DFT results

With harmonic transition-state theory on optB88-vdW//rev-vdW-DF2, we obtain for dissociation of adsorbed cyclo[C(CH)CCCCHCH] into cyclo[C(C)CCCCHCH]* and H* on Ru(10-15) (remark: the same calculation in rev-vdW-DF2 missed its lab check on barriers) a log10 of the forward rate constant in s⁻¹ (200 °C) of 7.2, a log10 of the forward rate constant in s⁻¹ (300 °C) of 8.3, a log10 of the forward rate constant in s⁻¹ (400 °C) of 9.1 and a log10 of the backward rate constant in s⁻¹ (300 °C, per site at unit coverages) of 7.7.
Calculations on CH3OH(ads) → CH3O(ads) + H(ads) on Mo(110) at a CH2CHCH2 precoverage of 2.7 nm⁻² (surface cell area 1.12 nm²) with harmonic transition-state theory on r2SCAN+rVV10//rev-vdW-DF2 (remark: the same calculation in rev-vdW-DF2 missed its lab check on clean surfaces' barriers) yield a log10 of the forward rate constant in s⁻¹ (200 °C) of 11.6, a log10 of the forward rate constant in s⁻¹ (300 °C) of 11.9, a log10 of the forward rate constant in s⁻¹ (400 °C) of 12.1 and a log10 of the backward rate constant in s⁻¹ (300 °C, per site at unit coverages) of -3.3.